{"compound": "the gas-phase dissociation IrCp(CO)(py) → IrCp(CO) + pyridine", "system": "py: pyridine", "method": "ωB97M-V//ωB97X-D3(BJ)", "remark": "not checked against measurements; a ground state's spin is unsure", "BDE(0 K) [eV]": 1.79}
{"compound": "Si2 W1", "space_group": "I4/mmm, No. 139", "system": "free-standing (101) slab, 2.97 nm thick,, 30 atomic planes, Si termination top and bottom, bulk-truncated d_12(Si–W) = 0.99 Å, 300 K, I ∥ [010]", "method": "PBEsol on rescaled r2SCAN geometries", "remark": "not checked against measurements", "ballistic conductance per unit width at E − E_F = -0.2 eV [G₀/nm]": 14.6, "ballistic conductance per unit width at E − E_F = -0.1 eV [G₀/nm]": 12.2, "ballistic conductance per unit width at E − E_F = +0.1 eV [G₀/nm]": 9.02, "ballistic conductance per unit width at E − E_F = +0.2 eV [G₀/nm]": 7.83}
{"compound": "isolated slab with 6 metal-atom layers built from bulk P21/c HfO2 in the (010) orientation", "system": "H2O coverage of 3 per 26 Å² on each side", "method": "PBEsol on r2SCAN+rVV10 geometries", "remark": "the same calculation in r2SCAN+rVV10 missed its lab check", "surface energy γ (mean of both faces, relative to the crystal and free H2O at 0 K) [J m⁻²]": -0.6, "average adsorption energy E_ads per H2O molecule, referenced to the clean slab (negative if favourable) [eV]": -1.163}
{"compound": "protonic defect bonded to O at the (100) 180° domain wall of ferroelectric orthorhombic HfO2 (space group Pca2₁)", "system": "no sign change of the tetragonal X_2⁻ mode, polar layers in register, net charge +1, defect at fractional position (0.25, 0.75, 0.25) of the nonpolar parent, O site with CN = 3, wall area 51 Å² per defect, wall migration by the shift-inside path (O stays in its cation tetrahedron)", "method": "HSE06 on r2SCAN+rVV10 geometries", "remark": "not checked against measurements; depends on the cell's width", "domain-wall motion barrier without the defect, for the same wall area [eV]": 0.337}